| crystal | space group | theory | DOS within ~0.4 eV of EF [states/eV per atom] |
|---|---|---|---|
| NbRhCu4 | F-43m | PBEsol | 0.404 |
| CuGeAsTe | R3m | HSE06 | 0.198 |